Computed values

a free-standing (101) film of 8 cation layers cut from polar orthorhombic (Pca21) HfO2, polar axis c, with 3 HCl taken up on each face per 36 Å² cell, faces named by its polarization as cut by r2SCAN on r2SCAN+rVV10 geometries (remark: not checked against measurements) → energy of the uncleaved crystal above the bulk monoclinic phase (space group P21/c) 61.7 meV per cation
isolated slab with 2 metal-atom layers built from bulk P42/nmc Hf$_{0.5}$Zr$_{0.5}$O$_2$ in the (110) orientation, clean symmetry-constrained slab with alternating Hf and Zr planes, indexed to a 3.6 Å × 3.6 Å × 5.2 Å cell by r2SCAN on r2SCAN+rVV10 geometries (remark: not checked against measurements) → energy of the uncleaved crystal above the bulk monoclinic phase (space group P21/c) 114.1 meV per cation
freestanding (111)-oriented ZrO$_2$ thin film 4 cation layers thick, cut from the ferroelectric orthorhombic Pca2_1 phase, bulk P ∥ c, clean slab by r2SCAN on r2SCAN+rVV10 geometries (remark: not checked against measurements) → energy of the uncleaved crystal above the bulk monoclinic phase (space group P21/c) 50.0 meV per cation, vacuum level step across the film (positive-polarization side minus negative-polarization side) -1.06 eV